Computed values

DFT-HSE06 predicts that orthorhombic BaSrAl4S4Se4 in C222, no. 21 has a volume of 26.6 Å³ per atom.
SOGGA predicts that trigonal KNaZn2As2 in P-3m1, no. 164 has an elastic constant C13 of 12.44 GPa, an elastic constant C33 of 36.05 GPa, an elastic constant C44 of 16.96 GPa, a Poisson's ratio (Hill average) of 0.217, a longitudinal speed of sound in a polycrystal of 4.229 km/s and a transverse speed of sound in a polycrystal of 2.542 km/s.